- KNaNpO$_3$ (P-1): r2SCAN meta-GGA average volume per atom 15.8 Å³ per atom
- ZrO(C2O4) (C2/c): PET-MAD, harmonic, on a structure that the potential relaxed and DFT didn't frequency of the softest zone-centre optic mode with a machine-learning interatomic potential (negative when imaginary) 60 cm^-1, highest Γ-point phonon frequency without LO-TO splitting (machine-learning potential) 1648 cm^-1, lowest phonon frequency at cell-doubling wavevectors from a machine-learning potential (negative if imaginary) 27 cm^-1, MLIP minimum phonon frequency ω$_{min}$ (negative if imaginary, otherwise 0) 0 cm^-1, MLIP maximum phonon frequency 1745 cm^-1, ⟨ω$_{ph}$⟩ (ML potential) 571 cm^-1
- Zr$_2$WO$_7$ (P2$_1$/c): r2SCAN+rVV10 average volume per atom 12.0 Å³ per atom
- LiMnTe$_2$ (Pnnm): r2SCAN meta-GGA bulk modulus K 33 GPa
- ScTa$_2$CoOs$_4$B$_2$ (P4/mbm): r2SCAN meta-GGA (remark: the magnetic order is undecided) maximum local magnetic moment 0.64 μ_B, saturation magnetic polarisation J$_s$ 0.00 T, magnitude of the spin polarization at the Fermi level 0.00 %, ferromagnetic stabilization energy relative to the lowest competing magnetic order -0.2 meV per magnetic atom
- KLaSi (Pnma): r2SCAN meta-GGA mass density 3.39 g/cm³, energy relative to competing phases 219 meV/atom, cohesive energy E$_c$ 3.47 eV per atom
- SrRhO3 (Pnma): r2SCAN meta-GGA average volume per atom 12.1 Å³ per atom
- NiBSb$_2$ (I4/mmm): r2SCAN+rVV10 average volume per atom 18.1 Å³ per atom
- LaCr$_3$ (C2/m), compare: elements: BEEF-vdW formation energy calculated with the BEEF-vdW functional 0.382 eV per atom, BEEF-vdW ensemble standard deviation of the formation energy 0.235 eV per atom
- Hf$_2$SiN$_4$ (Imma): r2SCAN meta-GGA magnetic moment per atom 0.00 μB/atom
- Y2PtP2S (P1): r2SCAN+rVV10 (remark: the magnetic order is undecided) magnetic moment per atom 0.03 μB/atom
- NbOF (P2$_1$/c): r2SCAN meta-GGA magnetic moment per atom 0.00 μB/atom
- Ca$_3$Ru (R-3c): r2SCAN meta-GGA enthalpy of formation 0.08 eV per atom
- ZrSnGe$_2$ (C2/m): r2SCAN meta-GGA theoretical band gap E$_g$ 0.00 eV
- ScNiP (P-6m2): r2SCAN meta-GGA average volume per atom 14.8 Å³ per atom
- Ta2WNi9 (I4/mmm), (114) surface, no spin: r2SCAN meta-GGA γ$_{surf}$ 2.79 J m⁻²